Task: estimate the PBEsol+U result for Ti6N (space group Cmmm).
Answer: volume 15.5 Å³/atom

Task: estimate the DFT-LDA result for BaSeBr (space group Immm) (under uniaxial strain of -4.5% in the [010] direction).
Answer: energy relative to the unstrained cell 4.931 meV/atom and uniaxial stress, positive in tension -1.034 GPa

Task: estimate the r2SCAN meta-GGA result for NiCo₂VTa₂ (space group C2/m).
Answer: density of states within about 0.2 eV of the Fermi level 0.954 states/eV per atom

Task: estimate the vdW-DF3-opt1 result for AlCuNiNb (space group P-6m2).
Answer: density of states within about 0.2 eV of the Fermi level 0.479 states/eV per atom